Compound & Symmetry & Method & Result \\
\hline
CuSe$_{2}$ (copper diselenide) & Pa$\bar{3}$ & LDA & near-Fermi-level density of states (DOS, window half-width ≈ 0.4 eV) 0.557 states/eV per atom \\
AuCu9In2 & P3m1 & GGA-PBEsol & near-Fermi-level density of states (DOS, window half-width ≈ 0.4 eV) 0.350 states/eV per atom \\
ordered Ge$_{0.5}$Si$_{3}$Sn$_{0.5}$C$_{3}$ & R3m & LDA & near-Fermi-level density of states (DOS, window half-width ≈ 0.4 eV) 0.127 states/eV per atom \\
La$_{4}$Mn$_{3}$FeSi$_{4}$ & Pmm2 & GGA-PBE & near-Fermi-level density of states (DOS, window half-width ≈ 0.4 eV) 0.850 states/eV per atom; spin polarisation near the Fermi level -37.44 %; largest local magnetic moment (spin contribution) 1.894 μ_B \\